LaCu5Zn7 [Imm2] by r²SCAN => resistivity–mean free path product along the worst axis 15.0 ×10⁻¹⁶ Ω m²